Calculated properties

compound & symmetry & system & theory & remark & result \\
\hline
ZnHg3SeTe3 & R3m, no. 160 & - & PBEsol & - & bulk elastic modulus 45 GPa \\
LaFeNiSi2 & I-4m2 & - & r2SCAN & - & electronic DOS in a window of about ±0.2 eV centered on the Fermi energy 0.629 states/eV per atom \\
Ti3Ru4Ir & R-3m & - & PET-MAD-S 1.6 (machine-learned potential) & without LO-TO splitting & highest optical phonon frequency at Γ 296 cm⁻¹ \\
Rb2NaAlF6 & P-3m1 & - & PBEsol & - & E_form -3.13 eV per atom \\
CsAg2Cl2I & P21/m & - & HSE06 & - & ΘD (elastic) 74.29 K \\
AuGaSe2 & R-3m, no. 166 & on the lattice of AuAlSe2 & HSE06 & - & computed bandgap 0.90 eV \\
RhPdZnAl & P4mm, no. 99 & - & PET-OMat-S (machine-learned potential) & - & volume 14.0 Å^3/atom \\
CaZn2Al2 & I4/mmm & - & r2SCAN & - & ab-plane electron-phonon resistivity at 300 K 7.876 uOhm cm; c-axis electron-phonon resistivity at 300 K 10.44 uOhm cm; λ 0.321; electron mean free path at 300 K 14.50 nm \\